Calculated properties

At the GGA-PBE level, ScGaAl2N4 (Pm) ([001], [010] shear strain component = +5.4%) shows an average nearest-neighbor distance of 1.926 Å, a minimum first-shell distance around Ga of 1.927 Å and a d_max from Ga to its first coordination shell of 1.998 Å.
According to GGA-PBE, ordered Ge0.375Si0.625 (Pm) has a mean atomic volume of 21.5 A^3/atom.
At the GGA-PBE level, HfSi2O6 (C222) (-1% uniaxial deformation along [010]) shows a mean atomic volume of 17.2 A^3/atom.
According to GW (G0W0 from PBE), Bi2O2Se (I4/mmm) (+3% uniaxial strain along [001]) has a computed smallest direct gap of 2.111 eV.